First-principles data

* MoCl5 on an amorphous Al2O3 film surface with [OH] = 7.2 nm⁻², undissociated, 0.90 molecules/nm²: rev-vdW-DF2//r2SCAN+rVV10 (remark: not checked against measurements; one small patch, and a learned potential made the glass; the surface is metastable, as it has a lower form) adsorption energy (negative if bound) -1.71 eV
* gas-phase reaction SiBr3I → SiBr2I + Br: a collision-limit estimate on ωB97M-V//PBE0-D3(BJ) with Lindemann falloff (remark: not checked against measurements) log10 of the upper-bound rate coefficient in s⁻¹ (300 °C, 100 Pa N2 buffer gas) -16.0